- orthorhombic Mn2Cu2Sn3(001) surface (Pnma, #62), slab: large: RPBE RPBE adsorption energy of H -0.11 eV, RPBE adsorption energy of S -0.90 eV, RPBE adsorption energy difference E_ads(H) − E_ads(S) 0.80 eV
- Nb2N3 (Pnma): DFT (r2SCAN) volume per atom 10.0 A^3/atom
- orthorhombic LaSn (Pnma, #62): DFT (r2SCAN) compression modulus 59 GPa
- orthorhombic BaB4N5H (Pnma, #62): DFT (r2SCAN) magnetization M 0.00 μ_B/atom
- tetragonal CuHgZnAlTe4(101) surface (I-4, #82): r2SCAN+rVV10 (remark: may be polar) surface energy γ 0.56 J m⁻²
- cubic MgNbRhZn(111) surface (F-43m, #216): DFT (r2SCAN) (remark: may be polar) surface energy γ 1.96 J m⁻²
- monoclinic WTeO6 (P2/c, #13): r2SCAN+U calculated band-gap energy 1.98 eV
- monoclinic Ac4Cu2Te3(112) surface (C2/m, #12): DFT (r2SCAN) surface energy γ 0.57 J m⁻²